Computed values

Compound  Symmetry  Theory  Result
intermetallic Ba₂Pd₃Ga  Pmm2  MACE-MPA-0 (machine-learned potential)  bulk modulus 46 GPa
AlGa₃N₂AsSb  Pmm2  DFT (r2SCAN)  density 5.539 g/cm³; mean distance to the nearest neighbour 2.132 Å; lattice constant a 3.529 Å; lattice constant b 7.365 Å; lattice constant c 5.317 Å; mean distance from Al to its 2 nearest neighbours 1.981 Å